Computed values

When nucleophilic cleavage of the Si–Cl bond in Si(SiH<sub>3</sub>)<sub>3</sub>–Cl (a cluster model for Si following a halogen etch) by the F⁻ anion in aqueous media (4 extra explicit H2O, [etchant] = 1 M, associative pathway) is calculated with ωB97M-V/C-PCM//B3LYP-D4 (remark: this method missed its lab check; no saddle was found, so a constrained structure stands in for it), the G(TS1) − G(separated reactants) for Si–F formation at 25 °C is 33.4 kJ/mol and the Gibbs energy of the Si–Cl cleavage transition state (TS2) at 25 °C measured from the reactants at infinite separation is -3.5 kJ/mol.
We ran RPBE on rescaled r2SCAN geometries on a freestanding 3.13 nm thick membrane with (001) surface orientation, made of MoSi<sub>2</sub> (I4/mmm, No. 139) (slab of 24 atomic planes cleaved to leave Si 1.29 Å above the underlying Mo plane on each face, conduction along [110] at 300 K) (remark: not checked against measurements) and found that its ballistic electrical conductance per unit width with a rigid -0.2 eV shift of the Fermi level is 8.01 G₀/nm, its ballistic electrical conductance per unit width with a rigid -0.1 eV shift of the Fermi level is 6.30 G₀/nm, its ballistic electrical conductance per unit width with a rigid +0.1 eV shift of the Fermi level is 8.14 G₀/nm and its ballistic electrical conductance per unit width with a rigid +0.2 eV shift of the Fermi level is 9.32 G₀/nm.
We ran rev-vdW-DF2//r2SCAN+rVV10 on the reaction SiCl4 → SiCl3* + Cl* on clean Si(100)-p(2×2) with buckled dimers (1.18 nm² supercell) (remark: not checked against measurements; the path was followed in a higher electronic state) and found that its ΔE<sub>r</sub> for forming the adsorbed products from the non-interacting reactants is -2.11 eV.
We ran rev-vdW-DF2 on RuH<sub>2</sub>(PF<sub>3</sub>)<sub>4</sub>(a) → RuH<sub>2</sub>(PF<sub>3</sub>)<sub>3</sub>(a) + PF<sub>3</sub>(a) at the Al-terminated RuAl(100) surface (remark: this method puts whole depositions too far uphill; an adsorbate has partly split) and found that its reaction energy E<sub>rxn</sub>, non-interacting separate adsorbates is -2.33 eV.
When Cu on Hf's site in HfZrO4 (Pc) (polar orthorhombic phase, Hf and Zr in alternate (001) planes, charge -3) is calculated with r2SCAN, the average partial charge from Bader analysis of 2 oxygen atoms 3.1 Å away from the defect center is -1.29 e, the net Bader charge of one zirconium atom located 3.2 Å from the centre of the defect is 2.64 e, the net Bader charge of one hafnium atom located 3.2 Å from the centre of the defect is 2.62 e, the net Bader charge of one oxygen atom located 3.3 Å from the centre of the defect is -1.36 e, the net Bader charge of one hafnium atom located 3.4 Å from the centre of the defect is 2.64 e and the net Bader charge of one oxygen atom located 3.5 Å from the centre of the defect is -1.35 e.
When Ta(CH3OH)(CH3O)3N adsorbed on N-terminated ε-TaN(10-11) is calculated with rev-vdW-DF2, the net Bader charge of the adsorbate is -0.88 e, the work function change upon adsorption at one adsorbate per 1.96 nm² is -0.64 eV and the largest harmonic frequency of the adsorbed species is 3072 cm-1.
We ran ωB97M(2) with measured sublimation enthalpies on the reaction IrCp(CO)2(g) + 5 (CH3)2NNH2(g) → Ir(s) + 5 CH3NCH2(g) + 5 HCN(g) + 2 CO(g) + 15/2 H2(g) (remark: the same calculation in ωB97M-V missed its lab check) and found that its reaction enthalpy at 298 K is 7.39 eV.
When an O atom (bonded to C, and to 2 Rh of the surface) of intact adsorbed acetone on adsorbate-free Rh (111) facet (surface concentration Γ = 1.01 nm⁻²) is calculated with PBEsol ΔSCF on r2SCAN+rVV10 geometries, the binding energy E<sub>b</sub> of the oxygen 1s level with respect to the Fermi energy after calibration to one experimental line is 530.69 eV.